r2SCAN predicts that a neutral Ge monovacancy (V_{Ge}) in WGe2 (Pnma, #62) (site 4c at 0.13 0.25 0.46, Ge-rich) has an E_form of 2.24 eV.

r2SCAN gives a neutral Si monovacancy (V_{Si}) in Zn3Ni2Si (Fd-3m, #227) (Si-rich) an E_form of 1.83 eV.

r2SCAN gives a neutral Ca monovacancy (V_{Ca}) in Rh2CaB2 (Fddd, #70) (Ca-rich) an E_form of 3.45 eV.

r2SCAN predicts that a neutral Te vacancy in MnP-type ZrTe (Pnma) (Te-rich) has an E_form of 4.07 eV.

r²SCAN+rVV10 gives a neutral P monovacancy (V_{P}) in ordered InAs0.25P0.75 (P-43m, #215) (P-rich) an E_form of 2.90 eV.

r2SCAN predicts that a neutral Sc monovacancy (V_{Sc}) in Co2Sc3Ge3 (Cmcm, #63) (site 4c at 0 0.14 0.25, Sc-rich) has an E_form of 3.17 eV.

r²SCAN+rVV10 gives a neutral Se monovacancy (V_{Se}) in orthorhombic SnSe (Pnma, #62) (Se-rich) an E_form of 2.47 eV.

r2SCAN gives a neutral Cd monovacancy (V_{Cd}) in CsCl-type CdY (Cd-rich) an E_form of 1.78 eV.

r2SCAN predicts that a neutral Pr monovacancy (V_{Pr}) in Pr2Li2Ge3 (Cmcm, #63) (site 4c at 0 0.34 0.25, Pr-rich) has an E_form of 3.31 eV.

r2SCAN predicts that a neutral Mn vacancy in HfMn6Sn6 (P6/mmm) (Mn-rich) has an E_form of 0.51 eV.

r2SCAN gives a neutral Zn monovacancy (V_{Zn}) in Zn7AuCa2 (P-4m2, #115) (site 1b at 0.5 0.5 0, Zn-rich) an E_form of 0.69 eV.

r2SCAN gives a neutral In vacancy in InAlN2 (Pna21) (In-rich) an E_form of 6.20 eV.

r2SCAN predicts that a neutral Ta monovacancy (V_{Ta}) in wolframite-type TaInO4 (Ta-rich) has an E_form of 16.17 eV.

r2SCAN gives a neutral Ga monovacancy (v_{Ga}) in GaVFe2 (Fm-3m, #225) (Ga-rich) (remark: ends as Fe on Ga's site beside a vacancy of Fe) an E_form of 2.60 eV.

r2SCAN predicts that a neutral Ni monovacancy (V_{Ni}) in Ni2CeSb2 (P4/nmm, #129) (site 2a at 0.75 0.25 0, Ni-rich) has an E_form of 0.28 eV.

r2SCAN gives a neutral Mg monovacancy (V_{Mg}) in PtMgSm (P-62m, #189) (Mg-rich) an E_form of 1.40 eV.